- PtVS4 [P1, no. 1]: r2SCAN+rVV10 hole density-of-states effective mass 3.0 mₑ, effective density of states for holes at T = 300 K 1.3e+20 cm⁻³, splitting between the top valence band and the next same-spin band 0.24 eV
- SnWO4 [P2/c, no. 13]: r2SCAN meta-GGA hole density-of-states effective mass 1.1 mₑ, effective density of states for holes at T = 300 K 2.9e+19 cm⁻³, VB1–VB2 splitting 1.34 eV
- GdPoAt [Pmmn, no. 59]: r2SCAN+rVV10 hole density-of-states effective mass 1.2 mₑ, effective density of states for holes at T = 300 K 3.4e+19 cm⁻³, splitting between the top valence band and the next same-spin band 0.06 eV
- YAgBi2S5 [Cmc2_1, no. 36]: r2SCAN+rVV10 hole density-of-states effective mass 1.5 mₑ, effective density of states for holes at T = 300 K 4.5e+19 cm⁻³, VB1–VB2 splitting 0.24 eV
- V3SBr4Cl3 [Cm]: r2SCAN+U+rVV10 hole density-of-states effective mass 5.8 mₑ, effective density of states for holes at T = 300 K 3.5e+20 cm⁻³, splitting between the top valence band and the next same-spin band 0.01 eV
- C5H4AgN2O6Re [P2_1/c, no. 14]: r2SCAN+rVV10 hole density-of-states effective mass 6.3 mₑ, effective density of states for holes at T = 300 K 4e+20 cm⁻³, VB1–VB2 splitting 0.00 eV
- Pb3(BO3)2 [C2/m, no. 12]: r2SCAN+rVV10 hole density-of-states effective mass 3.1 mₑ, effective density of states for holes at T = 300 K 1.4e+20 cm⁻³, VB1–VB2 splitting 0.56 eV
- C8H8Cl2CuN4O8 [C2/c, no. 15]: r2SCAN+rVV10 hole density-of-states effective mass 10 mₑ, effective density of states for holes at T = 300 K 8.2e+20 cm⁻³, splitting between the top valence band and the next same-spin band 0.21 eV
- Hg2ZnF8 [P-1, no. 2]: r2SCAN+rVV10 hole density-of-states effective mass 7.6 mₑ, effective density of states for holes at T = 300 K 5.2e+20 cm⁻³, splitting between the top valence band and the next same-spin band 0.11 eV
- YBr4 [C2/m, no. 12]: r2SCAN+rVV10 hole density-of-states effective mass 13 mₑ, effective density of states for holes at T = 300 K 1.1e+21 cm⁻³, VB1–VB2 splitting 0.03 eV
- CuMgCl4 [P2_1/c, no. 14]: r2SCAN+rVV10 hole density-of-states effective mass 5.8 mₑ, effective density of states for holes at T = 300 K 3.5e+20 cm⁻³, splitting between the top valence band and the next same-spin band 0.00 eV
- TiS2I2 [C2/m, no. 12]: r2SCAN+rVV10 hole density-of-states effective mass 4.1 mₑ, effective density of states for holes at T = 300 K 2.1e+20 cm⁻³, VB1–VB2 splitting 0.01 eV